* thermal AB-cycle ALD of Ti₅Si₃ (A = TiI₄, B = SiH₃Cl) on Si/Ti-terminated Ti₅Si₃(0001), doses: 10 Pa for 2 s then 100 Pa for 10 s, with 5 s purges: a mean-field microkinetic model on r2SCAN+rVV10//rev-vdW-DF2 (worse than guessing on published processes) (remark: this model missed its lab check; some by-products' volatility is assumed; self-limited growth, off the film's composition) net Si growth per cycle (400 °C) 2.0 atoms/nm², net Ti growth per cycle (400 °C) 1.0 atoms/nm²
* clean Ir(111) surface, band of the Ge-H stretch of GeH3 bonded to Ir (2 modes per cell) at the reacting site after the step GeH4 → GeH3* + H*, 1.0 nm² per periodic cell: rev-vdW-DF2 (remark: such values missed their lab check in r2SCAN+rVV10; the product may have lower forms) harmonic wavenumber (intensity-weighted mean) 2011 cm-1